PBEsol+DMFT predicts that a He$_{i}$[0] center in CrPd$_9$Au$_2$ [P4/mmm] (simulation box of 24 atoms) (remark: not the ground state) has a largest lasting moment of a d shell in the paramagnet of 4.032 μB and a largest instantaneous moment of a d shell of 4.168 μB.